{"formula": "monoclinic hafnium dioxide", "sg": "P2_1/c, #14", "case": "S substitutional on O, C1-symmetric defect at the 3-fold O site, q = -1", "xc": "HSE06 at r2SCAN's lattice", "average S–Hf bond length over 2 bonds to the defect S [angstrom]": 2.374}